Calculations on an ordered monolayer of the thiol C12H23F3S (R-SH → RS* + H*, R = 12,12,12-trifluorododecyl, H* on a surface anion) on clean rutile TiO$_{2}$(110) (3.49 molecules/nm², 2 per cell) with BEEF-vdW on rev-vdW-DF2 geometries (remark: not checked against measurements; sensitive to the slab's thickness) yield a reaction energy per molecule (from the uncoated surface and the gas, negative if favourable) of -1.01 eV.
Calculations on a complex of fluorine incorporated on the oxygen sublattice and fluorine incorporated on the oxygen sublattice in corundum (Al$_{2}$O$_{3}$) (charge -1, spin 1/2, about C1 symmetry, nucleus: F with 3 Al at 1.83 to 2.11 Å and 1 F at 2.06 Å, part of the defect, 3.01 Å from the atom with the most spin) with DD-PBE0 on HSE06 geometries (remark: this charge is never the stable one) yield an isotropic ¹⁹F hyperfine coupling a of -1.57 MHz, an axial ¹⁹F hyperfine coupling b (A∥ = a + 2b) of 0.95 MHz and a net spin on the atom (in its Voronoi cell) of 0.000 electrons.
With HSE, we obtain for a complex of fluorine incorporated on the oxygen sublattice and lanthanum incorporated on the hafnium sublattice in ferroelectric orthorhombic HfO$_{2}$ (charge -1, spin 1/2, on the O site with 3 Hf at a mean 2.10 Å, about C1 symmetry, nucleus: O with 3 Hf at 2.08 to 2.17 Å and 1 La at 2.77 Å, 2.17 Å from the atom with the most spin) (remark: this charge is never the stable one; the electron may be partly the host's own) a net p spin on the atom (in its PAW sphere) of 0.022 electrons.
With GGA-PBEsol, we obtain for diffusion of the Ti self-interstitial along the (011) twin boundary in C54 TiSi2 (with a the shortest axis and c the longest) (remark: not checked against measurements; a path might leave an antisite behind) a migration barrier in the easiest direction minus the bulk's, plus the segregation energy of -1.66 eV.